Computed values

ordered MgTe₀.₈S₀.₂ (P3m1)
functional: r2SCAN+rVV10
remark: without LO-TO splitting
highest-frequency Γ mode without LO–TO splitting: 388 cm-1

AgPdCrO₄ (Imma)
functional: r2SCAN+U
remark: without LO-TO splitting
highest-frequency Γ mode without LO–TO splitting: 607 cm-1

m = 4 monophosphate tungsten bronze W₂O₄(PO₄)
functional: r2SCAN+U
remark: has imaginary modes; without LO-TO splitting
highest-frequency Γ mode without LO–TO splitting: 1124 cm-1

CaMg₆NiO₈ (P4/mmm)
functional: r2SCAN+U
remark: without LO-TO splitting
highest-frequency Γ mode without LO–TO splitting: 646 cm-1

CaAg₂MgF₆ (P2₁/c)
functional: r²SCAN
remark: without LO-TO splitting
highest-frequency Γ mode without LO–TO splitting: 458 cm-1

BaZn₃(CO₃)₄ (R32)
functional: r²SCAN
remark: has imaginary modes; without LO-TO splitting
highest-frequency Γ mode without LO–TO splitting: 1522 cm-1

silver aluminum sulfide (Pna2₁)
functional: r²SCAN
remark: without LO-TO splitting
highest-frequency Γ mode without LO–TO splitting: 462 cm-1

MgZn(SO4)2 (P21/c)
functional: r²SCAN
remark: has imaginary modes; without LO-TO splitting
highest-frequency Γ mode without LO–TO splitting: 1240 cm-1

DyAg(C₂O₄)(SO₄)·H₂O (C2/m)
functional: r2SCAN+rVV10
remark: has imaginary modes; without LO-TO splitting
highest-frequency Γ mode without LO–TO splitting: 3740 cm-1

CsCdAuS2 (Cmme)
functional: r2SCAN+rVV10
remark: without LO-TO splitting
highest-frequency Γ mode without LO–TO splitting: 333 cm-1

strontium pyrotantalate (Fd3̄m)
functional: r²SCAN
remark: without LO-TO splitting
highest-frequency Γ mode without LO–TO splitting: 865 cm-1

double perovskite Ca₂AlNbO₆
functional: r²SCAN
remark: without LO-TO splitting
highest-frequency Γ mode without LO–TO splitting: 831 cm-1

tetradymite (Bi₁₄Te₁₃S₈) (R3̄)
functional: r2SCAN+rVV10
remark: without LO-TO splitting
highest-frequency Γ mode without LO–TO splitting: 228 cm-1

Ag₂AuAlF₆ (C2/m)
functional: r²SCAN
remark: without LO-TO splitting
highest-frequency Γ mode without LO–TO splitting: 601 cm-1

Ca₃NiMnO₆ (R3̄c)
functional: r2SCAN+U
remark: without LO-TO splitting
highest-frequency Γ mode without LO–TO splitting: 670 cm-1

SrMgO₂ (Pnma)
functional: r²SCAN
remark: without LO-TO splitting
highest-frequency Γ mode without LO–TO splitting: 674 cm-1